First-principles data

According to r2SCAN+rVV10, TlBH4 (P4/nmm) has a scattering efficiency of the strongest Raman line between 1500 and 3000 cm⁻¹ of 1283.3 10⁻⁹ per cm and steradian.